Computed values

r2SCAN gives the 96 O atoms in low-density a-InGaZnO4 model with ρ = 5.53 g·cm⁻³ (defect-free, melt-quenched sample 1) (remark: such values missed their lab check; a learned potential made the glass) an overall mean magnitude of the ¹⁷O NMR quadrupolar coupling C_Q of 3.72 MHz, a mean absolute ¹⁷O quadrupolar coupling constant C_Q over the 51 sites coordinated by 3 metal atoms of 4.78 MHz and a mean absolute ¹⁷O quadrupolar coupling constant C_Q over the 45 sites coordinated by 4 metal atoms of 2.52 MHz. HSE06 on r²SCAN geometries gives the 90 O atoms in amorphous indium gallium zinc oxide with an atomic ratio of In:Ga:Zn = 1:1:2 (defect-free, melt-quenched sample 4) (remark: such values missed their lab check; a learned potential made the glass) an overall mean magnitude of the ¹⁷O NMR quadrupolar coupling C_Q of 3.69 MHz, a mean absolute ¹⁷O quadrupolar coupling constant C_Q over the 37 sites coordinated by 3 metal atoms of 4.72 MHz and a mean absolute ¹⁷O quadrupolar coupling constant C_Q over the 53 sites coordinated by 4 metal atoms of 2.97 MHz.